Task: estimate the r2SCAN meta-GGA result for tetragonal Co2PtAl3 intermetallic in #123.
Answer: near-Fermi-level density of states (DOS, window half-width ≈ 0.2 eV) 0.272 states/eV per atom

Task: estimate the rev-vdW-DF2 result for cubic YAgSn intermetallic in #216.
Answer: near-Fermi-level density of states (DOS, window half-width ≈ 0.2 eV) 0.138 states/eV per atom